Computed values

crystal; case; method; remark; result
surface reaction IrCl(CO)3(ads) → IrCl(CO)2(ads) + CO(ads) on CH3-covered Ir(111) (5.8 CH3 per nm²); surface cell area 1.03 nm²; harmonic transition-state theory on r2SCAN+rVV10//rev-vdW-DF2; "the same calculation in rev-vdW-DF2 missed its lab check on clean surfaces' barriers; the saddle has no imaginary mode on a rigid slab; the layer rearranges into a higher form than its reference, and a lower one may exist; may be too fast, as any rise to the separated fragments isn't counted"; log10 of the reaction probability per collision from the gas (300 °C, if the layer doesn't block it) 0.0
decomposition of adsorbed RuCl2(CO)3 to adsorbed RuCl2(CO)2 and adsorbed CO on Ru(0001) with 15.7 preadsorbed Zn atoms per nm²; surface cell area 1.02 nm²; harmonic transition-state theory on RPBE//rev-vdW-DF2; may be too fast, as any rise to the separated fragments isn't counted; log10 of the reaction probability per collision from the gas (300 °C) -11.0
HCOOH* → COOH* + H* on acac-precovered Mo(321) (1.8 acac/nm²); 1.67 nm² cell, acac: acetylacetonate; harmonic transition-state theory on optB88-vdW//rev-vdW-DF2; "the same calculation in rev-vdW-DF2 missed its lab check on clean surfaces' barriers; the layer has a lower arrangement that the search missed; any barrier to entering the layer is left out"; log10 of the reaction probability per collision from the gas (300 °C, if the layer doesn't block it) 0.0